| Compound | System | Functional | Remark | Result |
|---|---|---|---|---|
| H interstitial (H_i) near the interface, o-Hf0.5Zr0.5O2(100) on a-Al2O3 | 1.4 Å into the amorphous Al2O3 from interface 1, bonded to 1 O at charge +1, bonded to 1 Hf + 1 Zr at charge -1 | DFT (r2SCAN) | one site in one model; the H stays a proton, with its electrons on the stack's own atoms; its depth differs with its charge; the same calculation in HSE06 missed its lab check | effective correlation energy U (charge 0) -1.95 eV |
| V_Al near the Al0.25Ga0.75N/GaN(0001) interface, with the Al0.25Ga0.75N pseudomorphic | 1.6 Å into the Al0.25Ga0.75N from interface 1, the Ga face, (0001), of GaN against Al0.25Ga0.75N, at a site bonded to 4 N | DFT (r2SCAN) | one site in one model; the same calculation in HSE06 missed its lab check | effective correlation energy U (charge -1) 0.37 eV; effective correlation energy U (charge -2) 0.32 eV |
| O interstitial near the Al2O3/GaN(0001) interface | 3.8 Å into the amorphous Al2O3 from interface 1, the Ga face, (0001), of GaN against Al2O3, bonded to 2 Al + 1 O at charge 0, bonded to 3 Al at charge -2 | DFT (r2SCAN) | one site in one model; the same calculation in HSE06 missed its lab check | effective correlation energy U (charge -1) -0.26 eV |
| O interstitial near the amorphous HfO2/monolayer WSe2 interface | 0.1 Å into the monolayer WSe2 from interface 1, bonded to 1 Hf + 1 Se at charge 0, bonded to 3 Hf at charge -2 | HSE06+D3(BJ) | one site in one model; includes a wider rearrangement of the stack; the defect moves or rebonds away from this site; not converged with the cell's size; its depth differs with its charge; this method missed its lab check | effective correlation energy U (charge -1) -1.98 eV |
| Mg on Hf's site near the interface of monoclinic HfO2(001) on amorphous SiO2 | 1.2 Å into the monoclinic HfO2 from interface 2, at a site bonded to 7 O | hybrid DFT (HSE06) | one site in one model; involves a charge at which the stack's own anions bond to each other; this method missed its lab check | effective correlation energy U (charge +1) -0.49 eV; effective correlation energy U (charge 0) 0.61 eV; effective correlation energy U (charge -1) 0.03 eV |
| H interstitial near the amorphous HfO2/monolayer WS2 interface | 0.4 Å into the monolayer WS2 from interface 2, bonded to 1 O at charge +1, bonded to 1 Hf at charge -1 | TASK | one site in one model; the same calculation in HSE06 missed its lab check | effective correlation energy U (charge 0) -2.62 eV |
| interstitially incorporated O close to where an amorphous Al2O3 film meets bixbyite-phase In2O3(001) | 0.0 Å into the amorphous Al2O3 from interface 2, bonded to 1 Al + 1 In + 1 O at charge +2, bonded to 4 In at charge -2 | TASK | one site in one model; the defect moves or rebonds away from this site; its depth differs with its charge; the same calculation in HSE06 missed its lab check | effective correlation energy U (charge 0) 1.26 eV; effective correlation energy U (charge -1) -0.27 eV |
| As vacancy close to the interface between Al2O3 and the As-terminated In0.5Ga0.5As(001) surface | 6.8 Å into the In0.5Ga0.5As from interface 1, the upper As-terminated (001) face of In0.5Ga0.5As against Al2O3, at a site bonded to 2 Ga + 2 In | HISS | one site in one model; includes a wider rearrangement of the stack; the same calculation in HSE06 missed its lab check | effective correlation energy U (charge -1) 0.37 eV |
| interstitial C near the interface of nitrided SiO2 on the polar faces of 4H-SiC | 0.4 Å into the 4H-SiC from interface 1, the Si face, (0001), of 4H-SiC against nitrided SiO2, bonded to 4 Si at charge +2, bonded to 4 Si at charge -2 | DFT (r2SCAN) | one site in one model; the defect moves or rebonds away from this site; a charge may be bound only by the small cell; its depth differs with its charge; the same calculation in HSE06 missed its lab check | effective correlation energy U (charge +1) 1.58 eV |
| O vacancy near the SiO2/Al0.25Ga0.75N interface, polar faces of Al0.25Ga0.75N | 1.8 Å into the amorphous SiO2 from interface 2, the N face, (000-1), of Al0.25Ga0.75N against SiO2, at a site bonded to 1 Ga + 1 Si | DFT (r2SCAN) | one site in one model; the defect moves or rebonds away from this site; not converged with the cell's size; the same calculation in HSE06 missed its lab check | effective correlation energy U (charge +1) -1.59 eV |
| Zn-on-Hf substitutional defect near the amorphous HfO2/amorphous InGaZn4O7 heterointerface | 1.0 Å into the amorphous HfO2 from interface 2, at a site bonded to 7 O | TASK | one site in one model; includes a wider rearrangement of the stack; involves a charge at which the stack's own anions bond to each other; not converged with the cell's size; the same calculation in HSE06 missed its lab check | effective correlation energy U (charge +1) 0.02 eV |
| an O vacancy near the interface of HfSiO4 on Si(001) | 0.8 Å into the amorphous HfSiO4 from interface 1, the upper (001) face of Si against HfSiO4, at a site bonded to 2 Si | hybrid DFT (HSE06) | one site in one model; a nearby site is lower; a lower state of another sort isn't counted; a lower structure may be missing; this method missed its lab check | effective correlation energy U (charge +1) -0.58 eV |